Calculated properties

Ge7 Si2 Sn5 (space group R3m), neutral missing germanium atom (site 4 of 7), 42-atom cell, from the pure elements / PBEsol / formation energy 0.70 eV
Ca3 Cu2 Sb4 Zn2 (space group P-3m1), neutral zinc-on-antimony antisite defect (4-fold site), 44-atom cell, from the pure elements / HSE06 (remark: doubtful: it includes the strain energy of another functional's geometry) / formation energy 2.33 eV